Computed values

crystal; space group; case; theory; remark; isotropic HFCC of ²⁹Si [MHz]; A_dip(²⁹Si) (A∥ = A_iso + 2A_dip) [MHz]
diamond cubic Si; Fd-3m, #227; single vacancy paired with F at an interstitial site (Vac_Si–F_i), charge 0, spin 1/2, about Cs symmetry, nucleus: Si with 4 Si at 2.35 to 2.36 Å, 5.82 Å from the atom with the most spin; HSE06; the isotropic part lacks core polarization; -20.3; -2.11
4H-SiC; P63mc; B on C's site next to interstitial O, 4H polytype, charge +2, spin 1/2, on the quasi-cubic site of C, about Cs symmetry, nucleus: Si with 4 C at 1.88 to 1.90 Å, 2.91 Å from the atom with the most spin; HSE06; the isotropic part lacks core polarization; 7.72; -2.29
α-quartz SiO2; -; S substituting for O (S_O), charge +1, spin 1/2, about C1 symmetry, nucleus: Si with 3 O at 1.58 to 1.59 Å and 1 S at 2.17 Å, 2.17 Å from the atom with the most spin, mean of 2 alike; HSE06; the isotropic part lacks core polarization; 20.3; 0.49
β-Si3N4; P63/m, #176; N vacancy defect (Vac_N), charge -2, spin 1/2, on the N site with 3 Si at a mean 1.74 Å, about Cs symmetry, nucleus: Si with 3 N at 1.79 to 1.82 Å and 1 Si at 2.47 Å, 2.47 Å from the atom with the most spin, mean of 2 alike; r2SCAN on HSE06 geometries; the isotropic part lacks core polarization; -77.5; -16.5